Calculated properties

Q: What does HISS give for N replacing O in monoclinic hafnium dioxide (on O bonded to 3 Hf at 2.08 Å on average, magnetization 1 μB per cell at charge +4 and 0 μB per cell at charge +3, not the lowest-energy form at charge +4) (remark: it has rearranged away from the named sites; one charge is never the lowest (negative U); the host also self-traps holes; such values missed their lab check)?
A: The vertical transition energy for radiative hole capture, initial charge state +3 is 0.18 eV and the vertical optical transition energy for hole ionization at q = +4 is 3.18 eV.